Calculated properties

Compound	Symmetry	System	Method	Remark	Result
ferroelectric LiNbO3	R3c	F on O's site	HSE06	further charges may be stable	trap level Et − Ev (+1/0) 4.32 eV; trap depth Ec − Et (+1/0) 0.80 eV
rock-salt LiH	-	vacancy-mediated hydrogen self-diffusion, q = +1	RPA+ on r2SCAN's orbitals	-	migration energy for a single jump over the shortest distance (2.83 Å) 0.56 eV
Ga5P3Se3	Pmm2	phosphorus on the gallium site (P_Ga), on the 1a site, fractional coordinates 0, 0, 0	r2SCAN with HSE06 band edges	further charges may be stable	zero-phonon transition energy for hole capture by the q = -1 defect 1.15 eV; relaxation energy E_rel (hole capture, initial charge -1) 0.36 eV; average phonon energy for hole capture in charge state -1 26 meV; lower bound to the Huang-Rhys S factor for hole capture at a centre in charge state -1 13.6; classical barrier height Eb for nonradiative h⁺ capture at q = -1 0.43 eV; free-to-bound emission peak (radiative hole capture, initial q = -1) 0.79 eV
(110) FeLi2SiO4 surface	Pmn2_1	top layer Fe, then O	r2SCAN+U	-	outward relaxation of surface Fe atoms relative to the slab center -0.33 Å
NbAg3Se2S2	Cmm2	sulfur vacancy (V_S), optimal growth conditions for forming the defect	r2SCAN+rVV10 with HSE06 band edges	-	formation energy ΔEf with the Fermi level at the center of the bandgap 2.05 eV
ε-In2S3	-	oxygen-on-sulfur substitution (O_S), optimal growth conditions for forming the defect	r2SCAN with HSE06 band edges	further charges may be stable	defect formation energy at the valence band maximum (q = +4) -0.61 eV; defect formation energy at the valence band maximum (q = +2) 0.47 eV; defect formation energy at the valence band maximum (q = 0) 0.90 eV
Sn3Y5	P6_3/mcm	Al in dilute solid solution	r²SCAN	it replaces Sn	dissolution energy at saturation -0.03 eV; ΔV on adding the solute -2.5 Å³ per solute atom
HgCuAgGeS4	I-4	mercury on the silver site (Hg_Ag)	HSE06	-	trap level Et − Ev (+1/0) 1.04 eV; trap depth Ec − Et (+1/0) 0.00 eV
AlIrFeTi	F-43m	titanium vacancy (V_Ti), optimal growth conditions for forming the defect	r2SCAN with HSE06 band edges	-	defect formation energy at the valence band maximum (q = -2) 4.45 eV; defect formation energy at the valence band maximum (q = -3) 5.63 eV; defect formation energy at the valence band maximum (q = -4) 6.65 eV
(110) GaAg2Ca5 surface	I4/mcm	top layer 2 Ca, then Ca2Ga2	r²SCAN	-	WF 2.87 eV
monoclinic HfO2	-	lanthanum–carbon complex (La_Hf–C_O)	r²SCAN	-	binding energy (C_O^{+4} + La_Hf^{-1} → (C_O–La_Hf)^{+3}, positive means attraction) 1.81 eV; binding energy (C_O^{+3} + La_Hf^{-1} → (C_O–La_Hf)^{+2}, positive means attraction) 1.35 eV; binding energy (C_O^{+1} + La_Hf^{-1} → (C_O–La_Hf)^{0}, positive means attraction) 0.96 eV; binding energy (C_O^{0} + La_Hf^{-1} → (C_O–La_Hf)^{-1}, positive means attraction) 0.77 eV; binding energy (C_O^{-1} + La_Hf^{-1} → (C_O–La_Hf)^{-2}, positive means attraction) -0.01 eV; binding energy (C_O^{-2} + La_Hf^{-1} → (C_O–La_Hf)^{-3}, positive means attraction) -0.88 eV
Ca5BaTe6	C2/m	nitrogen-on-tellurium substitution (N_Te), on the 8j site with fractional coordinates 0.24, 0.33, 0.74	HSE06	-	trap level Et − Ev (+2/+1) 0.26 eV; trap depth Ec − Et (+2/+1) 2.00 eV; trap level Et − Ev (+1/-1) 0.62 eV; trap depth Ec − Et (+1/-1) 1.64 eV